crystal	space group	case	experimental value	method	remark	result
InClBr<sub>2</sub>	C2, #5	two-dimensional structure, 1-layer slab	-	HSEsol	-	calculated band gap 4.4 eV
CaAg<sub>3</sub>Ga<sub>3</sub>	P2<sub>1</sub>/m, #11	-	-	HSE12s	-	calculated band gap 0.0 eV
TaCo<sub>2</sub>B<sub>4</sub>	Immm, #71	(010) facet, film 7.8 angstroms in thickness	-	PBEsol	-	work function Φ 5.1 eV
SrSn2Te3	P-3m1	neutral O interstitial, 24-atom cell, from the pure elements	-	MACE-MPA-0 (machine-learned potential)	-	defect formation enthalpy ΔH<sub>f</sub> -2.0 eV
La2YRhPd2Sn3	Amm2	(010) surface, 13.1 Å film	-	HSE06	-	density of electronic states g(E) within roughly 0.2 eV on either side of the Fermi level 0.362 states/eV per atom
ordered PtSe<sub>0.5</sub>S<sub>1.5</sub>	P-3m1, #164	-	-	PET-OMat-S (machine-learned potential)	doubtful: it includes the strain energy of another functional's geometry	mixing enthalpy with respect to P-3m1 PtS<sub>2</sub> and P-3m1 PtSe<sub>2</sub> 7.670 meV/atom
In3Sn	I4/mmm	(100) surface, 7.0 Å film	-	PBEsol	-	work function Φ 4.2 eV
IrGe	Pnma, #62	(110) facet, film 9.0 angstroms in thickness	bulk IrGe (B13, MnP type, Pnma): band gap 0 eV (a metal, no gap)	HSE03	-	calculated band gap 0.0 eV
Fe<sub>3</sub>SnGe	-	slab cut parallel to the (10-11) plane, ca. 8 Å thick, in the ordered crystal's own setting	-	PBEsol	-	work function Φ 4.6 eV
Hf<sub>2</sub>NbAl	P4/mmm, #123	-	-	r²SCAN+SOC	-	density of electronic states g(E) within roughly 0.4 eV on either side of the Fermi level 0.974 states/eV per atom
Ca<sub>6</sub>SnO<sub>8</sub>	Fm-3m, #225	Bi<sub>Sn</sub>, 1 out of 4	-	r2SCAN	-	length of lattice vector a 9.576 Å; mean dopant–neighbour distance over the 6 closest atoms 2.255 Å; relative change in mean atomic volume 0.866 %
Sr<sub>2</sub>IrZn	R3m, #160	(11-20) facet, film 15.1 angstroms in thickness	-	r2SCAN	-	average nearest-neighbor distance ⟨d<sub>NN</sub>⟩ 2.765 Å; vertical distance between the film's topmost and bottommost nuclei 13.09 Å; shortest nearest-neighbor distance 2.413 Å